First-principles data

Q: What does HSE06 ΔSCF on r²SCAN+rVV10 geometries give for an O atom (in C4H11O2Si; bonded to H and Si; accepting an H bond from O, donating an H bond to O) of the adsorbed product of the step O-Si(nPr)(OMe)2* + H2O → O-Si(nPr)(OH)(OMe)* + MeOH (earlier: Si(nPr)(OMe)3 binds at O-H and loses OMe as MeOH) on am-SiO2 with a surface OH concentration of 4.1 per nm² (adsorption density 0.69 nm⁻²) (remark: its lab check passed, but had no case like this; one small patch, and a learned potential made the glass; the surface is metastable, as it has a lower form; the product may have lower forms)?
A: The core-level O 1s binding energy (from the vacuum level of the adsorbate-free surface, calibrated to one measured line) is 538.06 eV and the core-level O 1s binding-energy shift (relative to the substrate's own line) is -0.11 eV.